Computed values

Crystal & Symmetry & Case & Functional & Remark & Result \\
\hline
HfSi2 & Cmcm & interstitial Si (Si_i), interstitial void site, not a split interstitial, lowest-energy configuration found & RPBE + dilute-defect thermodynamics & not checked against measurements & apparent defect formation energy at 300 °C, stoichiometric composition 3.30 eV; effective formation energy at 300 °C with 0.2 at.% excess Hf 3.87 eV; effective formation energy at 300 °C with 0.2 at.% excess Si 3.01 eV \\
Al3Sc & Pm-3m & Sc_Al antisite paired with an Al interstitial, lowest-energy configuration found & PBEsol + dilute-defect thermodynamics & not checked against measurements & apparent defect formation energy at 300 °C, stoichiometric composition 4.28 eV; effective formation energy at 300 °C with 0.2 at.% excess Al 5.56 eV; effective formation energy at 300 °C with 0.2 at.% excess Sc 3.04 eV \\
Al3Hf & I4/mmm & Al-site vacancy (V_Al), multiplicity 2, point symmetry D_4h, Strukturbericht D0_22 & RPBE + dilute-defect thermodynamics & the same calculation in r2SCAN missed its lab check on diffusion in compounds & apparent defect formation energy at 300 °C, stoichiometric composition 1.94 eV; effective formation energy at 300 °C with 0.2 at.% excess Al 2.42 eV; effective formation energy at 300 °C with 0.2 at.% excess Hf 1.69 eV \\
Rh2Si & Pnma & interstitial Rh (Rh_i), interstitial void site, not a split interstitial, lowest-energy configuration found & PBEsol + dilute-defect thermodynamics & not checked against measurements & apparent defect formation energy at 300 °C, stoichiometric composition 4.32 eV; effective formation energy at 300 °C with 0.2 at.% excess Rh 3.81 eV; effective formation energy at 300 °C with 0.2 at.% excess Si 5.19 eV \\
CaSi & Cmcm & interstitial Ca, in an open site, not as a dumbbell, lowest such form found & r2SCAN + dilute-defect thermodynamics & not checked against measurements; uses lower magnetic states in which it wasn't relaxed & apparent defect formation energy at 300 °C, stoichiometric composition 3.86 eV; effective formation energy at 300 °C with 0.2 at.% excess Ca 2.45 eV; effective formation energy at 300 °C with 0.2 at.% excess Si 5.02 eV \\
Al2Ti & Cmmm & antisite Ti on the Al sublattice (Ti_Al), site of multiplicity 4 and symmetry m2m, with the a axis shorter than b & r2SCAN + dilute-defect thermodynamics & not checked against measurements; uses lower magnetic states in which it wasn't relaxed & apparent defect formation energy at 300 °C, stoichiometric composition 1.48 eV; effective formation energy at 300 °C with 0.2 at.% excess Al 2.65 eV; effective formation energy at 300 °C with 0.2 at.% excess Ti 0.32 eV \\
RuSi & Pm-3m & Ru-site vacancy (V_Ru) & r2SCAN + dilute-defect thermodynamics & this method missed its lab check on diffusion in compounds & apparent defect formation energy at 300 °C, stoichiometric composition 0.46 eV; effective formation energy at 300 °C with 0.2 at.% excess Ru 0.90 eV; effective formation energy at 300 °C with 0.2 at.% excess Si 0.01 eV \\
Mo3Si & Pm-3n & Si-site vacancy (V_Si) & RPBE + dilute-defect thermodynamics & the same calculation in r2SCAN missed its lab check on diffusion in compounds & apparent defect formation energy at 300 °C, stoichiometric composition 2.82 eV; effective formation energy at 300 °C with 0.2 at.% excess Mo 1.53 eV; effective formation energy at 300 °C with 0.2 at.% excess Si 4.10 eV \\
Ru2Al3 & I4/mmm & Al on Ru's site & r2SCAN + dilute-defect thermodynamics & not checked against measurements; uses lower magnetic states in which it wasn't relaxed & apparent defect formation energy at 300 °C, stoichiometric composition 1.84 eV; effective formation energy at 300 °C with 0.2 at.% excess Al 0.00 eV; effective formation energy at 300 °C with 0.2 at.% excess Ru 3.69 eV \\
LuSi & Cmcm & Si-site vacancy (V_Si) & PBEsol + dilute-defect thermodynamics & the same calculation in r2SCAN missed its lab check on diffusion in compounds & apparent defect formation energy at 300 °C, stoichiometric composition 2.27 eV; effective formation energy at 300 °C with 0.2 at.% excess Lu 0.00 eV; effective formation energy at 300 °C with 0.2 at.% excess Si 3.55 eV \\
VSi2 & P6_222 & antisite Si on the vanadium sublattice (Si_V) & PBEsol + dilute-defect thermodynamics & not checked against measurements & apparent defect formation energy at 300 °C, stoichiometric composition 3.26 eV; effective formation energy at 300 °C with 0.2 at.% excess Si 0.10 eV; effective formation energy at 300 °C with 0.2 at.% excess V 5.35 eV \\
W5Si3 & I4/mcm & interstitial Si (Si_i), interstitial void site, not a split interstitial, lowest-energy configuration found & RPBE + dilute-defect thermodynamics & not checked against measurements & apparent defect formation energy at 300 °C, stoichiometric composition 5.08 eV; effective formation energy at 300 °C with 0.2 at.% excess Si 4.49 eV; effective formation energy at 300 °C with 0.2 at.% excess W 5.30 eV \\
Zr3Al & Pm-3m & Zr_Al antisite paired with an Al interstitial, lowest-energy configuration found & PBEsol + dilute-defect thermodynamics & not checked against measurements & apparent defect formation energy at 300 °C, stoichiometric composition 4.35 eV; effective formation energy at 300 °C with 0.2 at.% excess Al 4.57 eV; effective formation energy at 300 °C with 0.2 at.% excess Zr 4.13 eV \\
Os2Al3 & I4/mmm & Al-site vacancy (V_Al), site symmetry 4mm, multiplicity 4 & PBEsol + dilute-defect thermodynamics & the same calculation in r2SCAN missed its lab check on diffusion in compounds; uses lower magnetic states in which it wasn't relaxed & apparent defect formation energy at 300 °C, stoichiometric composition 2.37 eV; effective formation energy at 300 °C with 0.2 at.% excess Al 2.91 eV; effective formation energy at 300 °C with 0.2 at.% excess Os 1.83 eV \\
Ni5Al3 & Cmmm & Ni vacancy, site of multiplicity 4 and symmetry 2mm, with the a axis shorter than b & RPBE + dilute-defect thermodynamics & the same calculation in r2SCAN missed its lab check on diffusion in compounds & apparent defect formation energy at 300 °C, stoichiometric composition 0.94 eV; effective formation energy at 300 °C with 0.2 at.% excess Al 0.78 eV; effective formation energy at 300 °C with 0.2 at.% excess Ni 1.09 eV \\
ZrSi & Cmcm & Zr_Si antisite paired with an Si interstitial, lowest-energy configuration found & PBEsol + dilute-defect thermodynamics & not checked against measurements & apparent defect formation energy at 300 °C, stoichiometric composition 8.00 eV; effective formation energy at 300 °C with 0.2 at.% excess Si 9.48 eV; effective formation energy at 300 °C with 0.2 at.% excess Zr 5.56 eV \\